DFT results

Q: What does SevenNet-l3i5 (machine-learned potential) give for CeHf₃Si₄ [No. 6] (+0.5% uniaxial strain along [100])?
A: The volume is 18 Å³ per atom.

Q: What does PBE give for ordered HgSe₀.₅S₀.₅ [No. 115] (-1.2% biaxial strain in the (100) plane)?
A: The volume is 29 Å³ per atom.